compound  space group  system  method  remark  result
MgAg2SiTe4  I-42m  -  SevenNet-l3i5 (machine-learned potential)  -  frequency of the lowest Γ-point optical mode (negative values denote imaginary frequencies) 23.16 cm^-1
Al3Ga4InN8  R3m  -  r²SCAN  -  frequency of the lowest Γ-point optical mode (negative values denote imaginary frequencies) 55.71 cm^-1; κl,avg (300 K) 77.57 W/(m·K); κL (⊥ c, 300 K) 101.3 W/(m·K); κL along the c axis at 300 K 30.00 W/(m·K); mean phonon thermal conductivity κph at 300 K, excluding phonon-isotope scattering 84.49 W/(m·K)
VLuS4  C2/c  -  GGA-PBEsol  -  frequency of the lowest Γ-point optical mode (negative values denote imaginary frequencies) 41.52 cm^-1
δ-SnAu  -  +2.4% biaxial strain in (0001), no Poisson relaxation  r²SCAN  -  frequency of the lowest Γ-point optical mode (negative values denote imaginary frequencies) 37.84 cm^-1
RbKO2  C2/c  +1.5% uniaxial strain along [001]  GGA-PBEsol  -  frequency of the lowest Γ-point optical mode (negative values denote imaginary frequencies) 65.51 cm^-1
MoNaCsCl6  P312  +2.4% biaxial strain in (0001), no Poisson relaxation  GGA-PBEsol  -  frequency of the lowest Γ-point optical mode (negative values denote imaginary frequencies) 21.71 cm^-1
Al2Ti  Cmmm  -  EAM (force field)  -  frequency of the lowest Γ-point optical mode (negative values denote imaginary frequencies) 201.9 cm^-1
SnNi  P6_3/mmc  cell parameters taken from PtSn  BLYP  -  frequency of the lowest Γ-point optical mode (negative values denote imaginary frequencies) 66.28 cm^-1
MgBe2ZnS4  P-42m  +2% biaxial strain in the (001) plane, other dimensions held  HSE  -  frequency of the lowest Γ-point optical mode (negative values denote imaginary frequencies) 119.0 cm^-1
TlLiNaSb  R3m  -  AM05  doubtful: it relaxed to a cell whose proportions differ from the given one's by over 8%  frequency of the lowest Γ-point optical mode (negative values denote imaginary frequencies) 77.87 cm^-1
Mn2CaAs2  P-3m1  +3% (0001) biaxial strain  HISS  not the ground state  frequency of the lowest Γ-point optical mode (negative values denote imaginary frequencies) 93.15 cm^-1
Al2Ga4N3P3  P3m1  -  GGA-PBEsol  -  frequency of the lowest Γ-point optical mode (negative values denote imaginary frequencies) 53.60 cm^-1